Relaxed structures from a DFT study of a Si vacancy near the interface of SiO2 on 4H-SiC(1-100)

They can include metastable forms and reference structures, such as a clean host or a free molecule. Learned potentials proposed many of the starting structures, and made any amorphous part.

A periodic cell (C80H4O69Si111, charge +1, net moment 1 μB), relaxed in r2SCAN:
264
Lattice="12.3112 0 0 0 10.0772 0 -0.1149 0.7693 25.09" pbc="T T T"
Si 7.616 5.162 0.181
Si 4.522 5.277 0.182
C 7.751 7.067 0.204
C 1.479 7.177 0.243
C 4.597 7.189 0.157
H 3.025 10.026 0.176
Si 1.471 5.287 0.317
Si 10.738 5.14 0.359
C 10.731 7.032 0.385
Si 6.086 2.69 1.14
Si 3.019 2.78 1.13
C 9.139 4.539 1.138
C 6.069 4.574 1.058
Si 3.046 7.76 1.129
Si 6.152 7.77 1.054
Si 12.285 2.647 1.159
Si 9.172 2.695 1.229
C 12.292 4.533 1.182
C 3.026 4.674 1.194
Si 9.198 7.755 1.204
Si 12.271 7.757 1.188
C 3.032 9.628 1.201
C 12.222 9.635 1.196
C 6.156 9.653 1.163
C 9.179 9.65 1.183
Si 1.486 0.192 2.04
Si 4.582 0.201 2.022
C 1.517 2.085 2.035
C 4.543 2.099 2.012
Si 7.652 0.187 2.091
Si 10.71 0.183 2.094
C 7.621 2.084 2.075
C 10.731 2.077 2.074
Si 6.097 5.215 2.879
Si 9.162 5.209 2.923
C 3.04 7.136 2.925
C 6.133 7.114 2.861
Si 3.033 5.248 2.953
Si 12.271 5.198 2.953
C 9.185 7.105 2.962
C 12.27 7.098 2.952
Si 1.498 2.704 3.815
Si 4.558 2.707 3.8
Si 7.636 2.703 3.832
Si 10.726 2.7 3.831
C 4.573 4.598 3.816
C 7.625 4.592 3.82
C 10.712 4.588 3.82
Si 1.498 7.744 3.823
Si 7.64 7.732 3.824
Si 10.728 7.729 3.838
Si 4.589 7.75 3.784
C 1.484 9.632 3.823
C 4.581 9.638 3.809
C 1.501 4.593 3.855
C 7.652 9.62 3.853
C 10.719 9.617 3.855
Si 3.031 0.182 4.693
Si 6.109 0.182 4.709
Si 9.187 0.178 4.732
Si 12.262 0.182 4.716
C 3.029 2.078 4.701
C 6.098 2.078 4.699
C 9.186 2.076 4.72
C 12.264 2.079 4.71
Si 1.491 5.222 5.628
Si 4.57 5.223 5.591
Si 7.631 5.222 5.606
Si 10.716 5.221 5.594
C 1.49 7.116 5.614
C 4.577 7.119 5.583
C 7.631 7.114 5.622
C 10.718 7.112 5.616
Si 3.023 2.701 6.465
Si 6.105 2.703 6.461
Si 9.192 2.702 6.488
Si 12.254 2.704 6.477
C 3.048 4.591 6.521
C 6.084 4.593 6.503
C 9.186 4.591 6.488
C 12.246 4.593 6.501
Si 3.038 7.738 6.474
Si 6.09 7.74 6.505
Si 9.18 7.74 6.496
Si 12.253 7.74 6.495
C 3.027 9.625 6.478
C 6.112 9.624 6.49
C 9.192 9.627 6.508
C 12.257 9.626 6.495
C 1.475 2.074 7.349
C 4.567 2.072 7.318
Si 4.569 10.257 7.34
C 7.647 2.074 7.354
C 10.73 2.086 7.4
Si 1.483 10.259 7.36
Si 7.653 10.26 7.369
Si 10.73 10.265 7.392
Si 3.046 5.209 8.313
Si 6.081 5.215 8.285
Si 9.189 5.223 8.262
Si 12.237 5.222 8.277
C 3.021 7.106 8.267
C 6.073 7.112 8.33
C 9.173 7.117 8.284
C 12.236 7.115 8.285
Si 1.463 2.693 9.109
Si 4.572 2.675 9.067
Si 7.648 2.698 9.114
C 1.47 4.579 9.13
C 7.636 4.587 9.082
Si 1.474 7.74 9.127
C 1.478 9.626 9.143
C 4.571 9.631 9.114
Si 10.732 2.713 9.185
C 10.707 4.604 9.222
Si 4.516 7.767 9.197
Si 7.639 7.752 9.158
Si 10.703 7.75 9.18
C 7.663 9.627 9.153
C 10.735 9.637 9.178
C 4.595 4.572 9.309
C 3.027 2.039 9.887
C 6.09 2.041 9.936
C 9.176 2.083 10.033
Si 3.034 10.249 9.975
Si 6.11 10.253 9.976
Si 9.203 10.279 10.049
C -0.032 2.099 10.103
Si -0.039 10.276 10.073
Si 7.569 5.214 10.808
C 4.607 4.752 10.869
Si 1.55 5.221 10.871
C 1.549 7.118 10.907
Si 10.71 5.258 11.027
C 7.644 7.118 10.95
C 10.709 7.154 10.993
Si 3.214 7.746 11.534
Si 3.045 2.673 11.579
C 3.23 4.566 11.577
Si 6.023 2.65 11.667
C 6.019 4.54 11.687
C 3.085 9.583 11.748
Si 9.188 2.701 11.803
C 9.051 4.577 11.759
Si -0.012 7.778 11.803
C 6.121 9.683 11.776
C 9.215 9.703 11.848
Si -0.013 2.761 11.915
C 0.008 4.656 11.911
Si 9.205 7.827 11.905
C -0.014 9.637 11.872
Si 6.328 7.89 11.955
C 1.616 2.065 12.636
C 4.502 2.066 12.576
C 7.562 2.141 12.617
C 10.728 2.106 12.716
Si 1.577 10.224 12.672
Si 4.564 10.277 12.663
Si 7.667 10.358 12.703
Si 10.775 10.305 12.802
O 3.745 6.918 12.874
O 8.515 5.005 13.081
Si 3.24 5.386 13.241
O 12.234 7.13 13.299
Si 6.976 4.485 13.457
O 6.465 7.538 13.535
O 9.038 7.578 13.538
Si 0.22 5.546 13.569
H 10.679 2.495 13.744
O 7.195 2.879 13.835
O 2.121 2.591 13.921
O 1.792 5.478 13.939
Si 3.773 2.799 14.099
H 4.599 9.792 14.055
O 4.1 4.417 14.226
O 1.766 9.726 14.196
O 7.658 9.752 14.217
Si 7.757 8.129 14.406
O 10.849 9.827 14.367
O 11.617 5.069 14.804
O 6.571 5.173 14.818
O 4.217 2.116 15.463
Si 1.821 8.992 15.637
O 2.889 7.752 15.655
O 0.297 8.5 15.925
Si 11.257 9.412 15.895
O 7.73 7.828 15.975
O 11.127 3.105 16.446
Si 11.453 4.689 16.372
Si 6.156 5.173 16.381
O 5.13 6.421 16.512
O 10.026 8.7 16.635
O 2.333 10.089 16.724
O 11.635 0.625 16.764
Si 4.027 7.543 16.821
Si 4.256 2.853 16.909
O 5.561 3.781 16.947
O 10.213 5.459 17.048
O 3.031 3.892 17.087
O 4.672 9.037 17.087
O 0.543 4.952 17.168
O 7.532 5.268 17.164
Si 8.585 8.358 17.292
Si 11.793 2.035 17.466
O 1.027 2.435 17.73
Si 3.631 10.158 17.713
O 4.225 1.578 17.908
Si 1.621 3.941 17.86
Si 8.88 5.518 17.976
O 7.811 9.629 17.98
O 3.229 7.149 18.18
O 8.753 7.118 18.353
O 11.095 2.114 18.911
O 8.935 4.346 19.11
O 3.214 9.617 19.182
O 1.904 4.341 19.393
Si 3.34 8.033 19.544
Si 8.037 10.208 19.518
O 9.611 9.793 19.629
O 7.912 1.791 19.781
O 4.827 7.772 20.116
Si 8.596 3.252 20.299
O 11.702 8.153 20.345
Si 11.323 2.153 20.518
O 2.094 7.629 20.463
O 7.021 9.318 20.477
Si 10.693 9.375 20.755
Si 1.248 4.338 20.871
O 0.244 3.077 20.985
O 0.421 5.731 21.042
O 9.947 2.795 21.071
Si 0.623 7.341 21.064
Si 6.108 8.066 21.059
O 11.565 10.716 21.051
O 6.936 6.677 21.234
O 7.82 4.193 21.409
O 2.46 4.136 21.956
O 9.689 8.989 21.954
Si 7.811 5.651 22.153
O 9.245 6.438 22.35
O 5.471 8.335 22.516
O 0.614 7.883 22.575
Si 9.374 7.901 23.073
O 2.922 8.959 23.119
Si 2.745 4.5 23.502
Si 1.392 8.784 23.647
Si 4.462 8.922 23.61
O 7.315 5.462 23.704
O 0.753 10.296 23.688
O 4.952 10.487 23.74
O 4.093 5.413 23.766
O 7.631 0.897 23.86
O 10.479 0.87 23.893
O 1.454 5.411 23.911
O 7.992 8.247 23.906
H 10.677 5.489 24.04
O 10.646 8.129 24.061
Si 11.969 1.033 24.564
Si 6.156 1.114 24.554
Si 9.054 1.203 24.601
O 2.855 3.253 24.578
O -0.103 2.652 24.77
O 5.945 2.724 24.752
O 9.062 2.826 24.818

A periodic cell (C80H4O69Si111), relaxed in r2SCAN:
264
Lattice="12.3112 0 0 0 10.0772 0 -0.1149 0.7693 25.09" pbc="T T T"
Si 7.613 5.163 0.18
Si 4.519 5.277 0.178
C 7.749 7.068 0.202
C 1.475 7.178 0.241
C 4.594 7.189 0.154
H 3.024 10.025 0.172
Si 1.467 5.287 0.313
Si 10.733 5.14 0.357
C 10.727 7.031 0.382
Si 6.084 2.689 1.138
Si 3.015 2.779 1.123
C 9.135 4.538 1.135
C 6.066 4.574 1.052
Si 3.043 7.759 1.129
Si 6.151 7.77 1.054
Si 12.281 2.646 1.157
Si 9.169 2.694 1.228
C 12.287 4.532 1.175
C 3.022 4.672 1.186
Si 9.196 7.754 1.205
Si 12.265 7.756 1.187
C 3.03 9.627 1.196
C 9.176 9.65 1.181
C 12.219 9.634 1.192
C 6.154 9.652 1.16
Si 1.484 0.191 2.038
Si 4.579 0.2 2.021
C 1.514 2.083 2.028
C 4.539 2.098 2.005
Si 7.65 0.185 2.093
Si 10.707 0.182 2.095
C 7.618 2.083 2.072
C 10.728 2.077 2.07
Si 3.03 5.246 2.95
Si 6.094 5.214 2.879
Si 9.158 5.208 2.924
C 3.037 7.134 2.918
C 6.132 7.113 2.855
C 12.262 7.097 2.943
Si 12.266 5.197 2.951
C 9.181 7.104 2.958
Si 1.495 2.701 3.812
Si 4.555 2.705 3.797
Si 7.634 2.702 3.833
Si 10.724 2.699 3.832
C 1.497 4.59 3.846
C 4.569 4.595 3.809
C 7.62 4.591 3.817
C 10.708 4.586 3.816
Si 1.49 7.742 3.816
Si 4.587 7.747 3.782
Si 7.638 7.73 3.827
Si 10.724 7.727 3.841
C 1.482 9.63 3.816
C 4.58 9.636 3.803
C 7.65 9.618 3.85
C 10.717 9.616 3.852
Si 3.03 0.177 4.692
Si 6.107 0.179 4.711
Si 9.186 0.176 4.736
Si 12.261 0.179 4.718
C 3.026 2.074 4.692
C 6.095 2.076 4.694
C 9.183 2.075 4.717
C 12.262 2.076 4.705
Si 1.484 5.221 5.622
Si 4.565 5.221 5.588
Si 7.628 5.223 5.609
Si 10.712 5.221 5.595
C 1.478 7.113 5.591
C 4.574 7.115 5.57
C 7.628 7.113 5.618
C 10.713 7.111 5.614
Si 3.018 2.695 6.461
Si 6.105 2.701 6.461
Si 9.19 2.702 6.491
Si 12.253 2.7 6.479
C 3.043 4.581 6.508
C 6.077 4.589 6.5
C 9.182 4.592 6.485
C 12.243 4.59 6.495
Si 3.025 7.729 6.455
Si 6.086 7.735 6.51
Si 9.175 7.739 6.508
Si 12.251 7.736 6.5
C 3.029 9.62 6.47
C 6.113 9.622 6.484
C 9.192 9.627 6.505
C 12.258 9.623 6.49
C 1.474 2.066 7.343
C 4.566 2.073 7.311
Si 4.573 10.246 7.346
C 7.645 2.075 7.351
C 10.729 2.084 7.397
Si 1.487 10.248 7.365
Si 7.654 10.257 7.375
Si 10.732 10.261 7.396
C 2.997 7.09 8.209
Si 3.019 5.208 8.297
Si 6.083 5.219 8.284
Si 9.184 5.231 8.265
Si 12.232 5.224 8.278
C 6.062 7.11 8.321
C 9.164 7.122 8.292
C 12.236 7.114 8.281
Si 1.462 2.683 9.107
Si 4.569 2.655 9.066
Si 7.648 2.708 9.115
C 1.463 4.565 9.12
C 7.631 4.595 9.078
Si 1.489 7.72 9.148
C 1.491 9.613 9.138
C 4.587 9.618 9.111
C 7.67 9.634 9.148
Si 10.733 2.714 9.188
C 10.702 4.604 9.215
Si 4.47 7.731 9.169
Si 10.704 7.747 9.192
Si 7.622 7.755 9.196
C 10.742 9.637 9.174
C 4.579 4.584 9.328
C 3.029 2.023 9.876
C 6.089 2.053 9.927
C 9.174 2.092 10.032
Si 3.054 10.214 9.981
Si 6.128 10.247 10.002
C -0.028 2.087 10.097
Si -0.025 10.258 10.073
Si 9.209 10.281 10.052
Si 7.551 5.274 10.797
C 4.583 4.723 10.865
Si 1.54 5.241 10.858
C 1.601 7.101 10.897
Si 10.702 5.276 11.021
C 7.599 7.159 10.985
C 10.718 7.161 11.003
Si 3.056 2.637 11.57
C 3.243 4.552 11.568
C 5.954 4.586 11.646
Si 3.582 7.695 11.556
Si 6.019 2.64 11.663
C 9.031 4.601 11.74
C 3.151 9.556 11.729
Si 9.192 2.728 11.803
Si 0.049 7.744 11.787
C 6.194 9.748 11.785
C 9.235 9.718 11.839
Si -0.004 2.748 11.911
C -0.006 4.64 11.896
Si 9.163 7.833 11.89
C 0.013 9.614 11.864
Si 6.077 7.874 12.008
C 1.634 2.032 12.628
C 4.511 2.07 12.572
C 7.569 2.193 12.614
Si 1.629 10.167 12.636
Si 4.617 10.273 12.635
C 10.735 2.101 12.709
Si 7.679 10.39 12.681
Si 10.792 10.289 12.785
O 8.463 5.049 13.05
O 3.559 6.843 13
Si 3.168 5.312 13.289
O -0.013 7.102 13.296
Si 6.944 4.514 13.456
O 9.049 7.611 13.535
Si 0.19 5.508 13.563
O 6.465 7.6 13.613
H 10.695 2.482 13.739
O 7.186 2.921 13.84
O 2.136 2.487 13.939
O 1.721 5.265 14.005
H 4.625 9.809 14.037
Si 3.778 2.742 14.109
O 1.785 9.702 14.178
O 7.716 9.818 14.214
O 4.073 4.359 14.252
Si 7.766 8.185 14.391
O 10.869 9.828 14.362
O 11.536 5.079 14.787
O 6.528 5.19 14.818
O 4.243 2.083 15.482
Si 1.832 8.99 15.622
O 2.889 7.744 15.68
O 0.309 8.507 15.931
Si 11.272 9.421 15.885
O 7.759 7.877 15.97
Si 11.439 4.703 16.358
Si 6.153 5.18 16.383
O 11.112 3.12 16.455
O 5.135 6.423 16.561
O 11.657 0.641 16.748
O 10.055 8.726 16.669
O 2.34 10.097 16.709
Si 4.029 7.547 16.836
Si 4.266 2.85 16.909
O 5.567 3.785 16.962
O 3.037 3.889 17.08
O 0.548 4.961 17.129
O 7.546 5.272 17.143
O 10.226 5.48 17.075
O 4.671 9.041 17.111
Si 8.597 8.384 17.285
Si 11.792 2.046 17.457
O 1.022 2.454 17.732
Si 3.624 10.168 17.711
Si 1.622 3.957 17.837
O 4.22 1.587 17.927
Si 8.877 5.541 17.973
O 7.82 9.652 17.986
O 3.224 7.154 18.196
O 8.743 7.139 18.353
O 11.092 2.11 18.906
O 8.923 4.369 19.114
O 3.192 9.631 19.182
O 1.894 4.37 19.372
Si 3.333 8.05 19.546
Si 8.038 10.225 19.519
O 9.613 9.817 19.642
O 7.909 1.807 19.786
O 4.823 7.799 20.121
Si 8.594 3.27 20.296
O 11.704 8.172 20.347
Si 11.322 2.166 20.509
O 2.097 7.642 20.478
O 7.024 9.334 20.484
Si 10.694 9.392 20.76
Si 1.247 4.354 20.853
O 0.246 3.091 20.969
O 0.416 5.744 21.035
O 11.565 0.657 21.061
O 9.95 2.816 21.063
Si 0.622 7.354 21.065
Si 6.108 8.082 21.059
O 6.931 6.688 21.231
O 7.815 4.201 21.412
O 2.457 4.151 21.942
O 9.691 8.996 21.956
Si 7.806 5.662 22.15
O 9.242 6.446 22.343
O 5.472 8.342 22.519
O 0.608 7.887 22.579
Si 9.372 7.906 23.071
O 2.92 8.962 23.119
Si 2.741 4.506 23.493
Si 1.39 8.786 23.649
Si 4.459 8.925 23.611
O 7.312 5.471 23.701
O 0.751 10.299 23.686
O 4.949 10.491 23.739
O 4.089 5.418 23.758
O 7.629 0.897 23.857
O 10.475 0.87 23.89
O 1.449 5.415 23.904
O 7.99 8.248 23.902
H 10.67 5.492 24.036
O 10.643 8.131 24.058
Si 11.965 1.033 24.564
Si 6.155 1.114 24.555
Si 9.051 1.203 24.602
O 2.851 3.256 24.566
O 5.944 2.724 24.748
O -0.108 2.653 24.765
O 9.059 2.825 24.816

A periodic cell (C80H4O69Si111, charge -1, net moment 3 μB), relaxed in r2SCAN:
264
Lattice="12.3112 0 0 0 10.0772 0 -0.1149 0.7693 25.09" pbc="T T T"
C 4.616 7.207 0.144
Si 7.634 5.179 0.184
Si 4.538 5.292 0.167
C 7.772 7.084 0.197
C 1.501 7.199 0.229
H 3.046 10.051 0.169
Si 10.764 5.159 0.348
Si 1.49 5.308 0.31
C 10.755 7.051 0.364
C 6.084 4.592 1.046
Si 6.173 7.789 1.049
Si 6.107 2.708 1.135
Si 3.038 2.8 1.125
C 9.166 4.557 1.12
Si 3.067 7.782 1.124
Si -0.002 2.668 1.163
Si 9.197 2.713 1.224
C 0.003 4.554 1.174
C 3.044 4.694 1.178
Si 9.226 7.775 1.191
Si 12.293 7.777 1.18
C 3.055 9.65 1.192
C 6.179 9.672 1.153
C 9.205 9.67 1.173
C 12.248 9.656 1.191
Si 1.513 0.214 2.045
Si 4.604 0.223 2.021
C 1.542 2.107 2.035
C 4.563 2.122 2.003
Si 7.677 0.208 2.087
Si 10.735 0.203 2.097
C 7.645 2.104 2.063
C 10.755 2.098 2.071
C 6.159 7.137 2.844
Si 6.119 5.237 2.873
Si 9.193 5.23 2.91
Si 3.055 5.271 2.945
C -0.014 7.122 2.937
C 9.22 7.127 2.937
C 3.063 7.16 2.909
Si 12.296 5.22 2.952
Si 1.529 2.729 3.828
Si 4.583 2.734 3.803
Si 7.662 2.726 3.83
Si 10.752 2.722 3.838
C 1.525 4.618 3.846
C 4.591 4.624 3.798
C 7.657 4.614 3.787
C 10.738 4.609 3.809
Si 1.524 7.769 3.824
Si 4.612 7.776 3.778
Si 7.676 7.756 3.804
Si 10.757 7.75 3.836
C 7.679 9.645 3.839
C 1.514 9.658 3.821
C 4.606 9.665 3.799
C 10.747 9.64 3.851
Si -0.02 0.204 4.725
Si 3.063 0.212 4.705
Si 6.135 0.214 4.707
Si 9.212 0.2 4.738
C -0.018 2.101 4.71
C 3.062 2.109 4.714
C 6.121 2.105 4.692
C 9.209 2.097 4.716
Si 1.518 5.248 5.631
Si 7.669 5.247 5.575
Si 10.741 5.241 5.596
Si 4.594 5.253 5.581
C 1.52 7.145 5.603
C 7.678 7.141 5.571
C 10.752 7.133 5.603
C 4.604 7.151 5.56
C 6.128 4.617 6.43
Si -0.026 2.724 6.491
Si 3.064 2.74 6.502
Si 6.137 2.734 6.471
Si 9.211 2.723 6.5
C 3.066 4.628 6.516
C 9.21 4.612 6.472
C 12.271 4.614 6.493
Si -0.026 7.76 6.502
Si 3.068 7.774 6.479
Si 6.144 7.779 6.455
Si 9.21 7.758 6.493
C -0.021 9.648 6.495
C 9.218 9.646 6.503
C 3.065 9.667 6.481
C 6.137 9.667 6.472
Si 4.609 0.235 7.372
C 1.508 2.1 7.363
C 4.613 2.144 7.382
C 7.668 2.091 7.36
C 10.758 2.1 7.394
Si 1.518 10.284 7.378
Si 7.676 10.281 7.383
Si 10.756 10.278 7.399
Si 6.137 5.262 8.196
C 6.157 7.149 8.199
Si 9.19 5.235 8.271
Si 12.246 5.236 8.284
Si 3.065 5.272 8.32
C 9.205 7.131 8.264
C 12.272 7.131 8.279
C 3.064 7.16 8.259
C 7.64 4.593 9.043
Si 1.5 2.714 9.139
Si 7.662 2.727 9.142
C 1.476 4.604 9.139
Si 1.512 7.759 9.148
Si 4.645 7.775 9.104
C 4.621 9.656 9.122
Si 10.752 2.718 9.192
Si 4.644 2.788 9.179
C 10.708 4.606 9.209
C 4.641 4.732 9.241
Si 7.664 7.749 9.167
Si 10.724 7.748 9.182
C 1.512 9.646 9.153
C 7.679 9.646 9.155
C 10.763 9.639 9.172
C 3.07 2.068 9.923
C 9.204 2.074 10.016
Si 3.082 10.239 10.005
Si 6.144 10.314 10.035
C -0.005 2.103 10.11
C 6.146 2.137 10.073
Si -0.017 10.275 10.081
Si 9.22 10.268 10.052
C 5.216 5.546 10.451
Si 7.286 5.174 10.792
C 4.739 6.978 10.821
Si 1.389 5.229 10.904
C 1.506 7.111 10.915
C 7.656 7.102 10.941
Si 10.599 5.235 11.03
C 10.699 7.126 10.979
Si 3.05 2.686 11.626
Si 3.158 7.597 11.703
Si 9.204 2.671 11.789
C 2.754 4.485 11.848
C 8.949 4.54 11.758
Si -0.044 7.743 11.797
Si 6.176 7.775 11.824
C 3.121 9.517 11.767
C 9.232 9.641 11.832
C 6.14 9.653 11.777
Si -0.014 2.735 11.94
Si 6.185 2.893 11.927
C 12.18 4.635 11.939
Si 9.159 7.762 11.86
C -0.014 9.605 11.866
C 4.537 2.135 12.611
Si 4.616 10.301 12.645
C 1.619 1.998 12.667
C 7.705 2.024 12.73
C 10.738 2.063 12.704
Si 1.593 10.163 12.663
Si 7.669 10.263 12.678
Si 10.762 10.268 12.775
O 8.558 4.873 13.144
O 3.311 6.888 13.188
O 12.211 7.096 13.306
Si 2.951 5.324 13.463
O 6.372 7.417 13.458
O 8.984 7.486 13.497
Si 0.043 5.498 13.615
H 10.644 2.441 13.731
Si 7.232 4.07 13.761
O 2.115 2.449 13.986
O 7.762 2.536 14.131
Si 3.752 2.772 14.141
H 4.62 9.856 14.057
O 1.523 5.275 14.231
O 1.731 9.633 14.19
O 7.621 9.623 14.186
O 3.967 4.404 14.345
Si 7.658 7.995 14.324
O 10.838 9.813 14.355
O 11.339 5.071 14.802
O 6.804 4.898 15.077
O 4.22 2.093 15.512
Si 1.752 8.939 15.637
O 2.782 7.679 15.738
O 7.663 7.728 15.933
Si 11.188 9.383 15.875
O 0.227 8.476 15.953
O 10.988 3.049 16.446
Si 11.266 4.643 16.354
O 5.068 6.359 16.416
Si 6.097 5.101 16.503
O 9.954 8.647 16.578
O 2.262 10.05 16.719
O 11.515 0.571 16.818
Si 3.986 7.473 16.815
Si 4.147 2.817 16.953
O 10.008 5.381 17.036
O 2.895 3.838 17.082
O 5.429 3.758 17.112
O 4.605 8.982 17.09
O 0.366 4.905 17.159
Si 8.515 8.313 17.223
Si 11.67 2 17.471
O 7.286 5.317 17.541
O 0.903 2.402 17.731
Si 3.553 10.101 17.705
Si 1.478 3.915 17.834
O 4.103 1.532 17.949
O 7.779 9.606 17.944
Si 8.772 5.525 18.071
O 3.27 7.037 18.212
O 8.739 7.146 18.367
O 11.004 2.126 18.936
O 8.955 4.351 19.2
O 3.144 9.533 19.172
O 1.774 4.336 19.369
Si 3.331 7.961 19.544
Si 8.025 10.182 19.476
O 9.601 9.778 19.601
O 7.899 1.768 19.774
O 4.817 7.754 20.141
Si 8.573 3.223 20.335
O 11.699 8.132 20.334
Si 11.278 2.134 20.534
O 2.091 7.538 20.467
O 7.018 9.297 20.453
Si 10.68 9.354 20.723
Si 1.19 4.328 20.875
O 0.195 3.06 21.017
O 11.556 10.69 21.029
O 9.903 2.74 21.134
O 0.364 5.718 21.088
Si 0.61 7.322 21.072
Si 6.113 8.054 21.055
O 6.938 6.661 21.232
O 7.788 4.16 21.449
O 2.43 4.143 21.94
O 9.679 8.968 21.925
Si 7.806 5.637 22.16
O 9.245 6.422 22.344
O 5.495 8.343 22.516
O 0.626 7.915 22.562
Si 9.38 7.892 23.059
O 2.944 8.978 23.102
Si 2.744 4.518 23.486
Si 1.414 8.806 23.638
Si 4.484 8.938 23.604
O 4.096 5.43 23.744
O 7.315 5.474 23.71
O 0.778 10.321 23.68
O 4.981 10.503 23.725
O 7.657 0.915 23.854
O 10.506 0.885 23.884
O 1.462 5.438 23.898
O 8.003 8.249 23.889
H 10.714 5.51 24.029
O 10.658 8.135 24.033
Si 6.181 1.131 24.552
Si 11.994 1.054 24.565
Si 9.082 1.222 24.598
O 2.862 3.275 24.564
O 5.965 2.741 24.742
O -0.08 2.673 24.768
O 9.092 2.844 24.809
